Calculated properties

At the rev-vdW-DF2 level, the neutral V_{Ir} defect in Mg2IrAl3 [R-3m] (24-atom cell, chemical potentials of the pure elements) (remark: doubtful: it includes the strain energy of another functional's geometry) shows a formation energy of 2.05 eV.

At the SOGGA level, BaSr5TiO8 [Immm] (far pair) shows a pair interaction energy E_int (negative values indicate attraction) of -0.051 eV.